Calculated properties

crystal  space group  theory  complexity factor with 10²¹ holes per cm³ at 600 K
CoGeTe  P21/c  Boltzmann transport at a constant relaxation time (r2SCAN's bands fitted to HSE06's, with spin-orbit coupling)  5.7
PtGeTe  Pca21  Boltzmann transport at a constant relaxation time (r2SCAN's bands fitted to HSE06's, with spin-orbit coupling)  9.2